PBEsol gives Mn$_{5}$FeCo$_{4}$ intermetallic in P4/mmm a lowest zone-center optical phonon frequency (negative if imaginary) of 98.45 cm-1. PBEsol predicts that barium scandium sulfide (BaSc$_{2}$S$_{3}$) in P$\bar{3}$m1 has a lowest zone-center optical phonon frequency (negative if imaginary) of 98.98 cm-1. PET-MAD-S 1.6 (machine-learned potential) gives AuCu$_{2}$Zn intermetallic in I4/mmm a lowest zone-center optical phonon frequency (negative if imaginary) of 98.05 cm-1. PET-OMat-S (machine-learned potential) predicts that YRh2GaSi in P4/nmm has a lowest zone-center optical phonon frequency (negative if imaginary) of 65.04 cm-1. PET-MAD-S 1.6 (machine-learned potential) predicts that NbPdZn$_{2}$ intermetallic in P4/mmm has a lowest zone-center optical phonon frequency (negative if imaginary) of 110.8 cm-1. SevenNet-0 (machine-learned potential) predicts that VMo4 in R-3m has a lowest zone-center optical phonon frequency (negative if imaginary) of 62.88 cm-1. MEAM (force field) predicts that FeCo$_{4}$Ni$_{3}$ intermetallic in R3m has a lowest zone-center optical phonon frequency (negative if imaginary) of 56.77 cm-1. PET-OMAD-S (machine-learned potential) predicts that LaAg$_{2}$Zn intermetallic in R$\bar{3}$m has a lowest zone-center optical phonon frequency (negative if imaginary) of 51.26 cm-1. MACE-MPA-0 (machine-learned potential) predicts that chromium rhodium nitride (Cr$_{2}$RhN) in R3m has a lowest zone-center optical phonon frequency (negative if imaginary) of 125.8 cm-1. PET-MAD-S 1.6 (machine-learned potential) gives Li3YAs2 in P-3m1 a lowest zone-center optical phonon frequency (negative if imaginary) of 128.3 cm-1. rVV10 predicts that zirconium tantalum sulfide (Zr$_{4}$TaS$_{10}$) in C2/m has a lowest zone-center optical phonon frequency (negative if imaginary) of 39.95 cm-1. Stillinger-Weber (force field) predicts that mercury zinc selenide (HgZnSe$_{2}$) in Pna2$_{1}$ has a lowest zone-center optical phonon frequency (negative if imaginary) of 53.53 cm-1. PBEsol predicts that Pt$_{4}$Pd$_{5}$Zn intermetallic in Pmmm has a lowest zone-center optical phonon frequency (negative if imaginary) of 31.03 cm-1. PBEsol predicts that Sc5GaN6 in C2/m has a lowest zone-center optical phonon frequency (negative if imaginary) of 129.7 cm-1. MACE-MPA-0 (machine-learned potential) gives TiPt$_{7}$ intermetallic in I4/mmm a lowest zone-center optical phonon frequency (negative if imaginary) of 76.69 cm-1. PBEsol predicts that TiPdNiAu intermetallic in I$\bar{4}$m2 has a lowest zone-center optical phonon frequency (negative if imaginary) of 151.3 cm-1.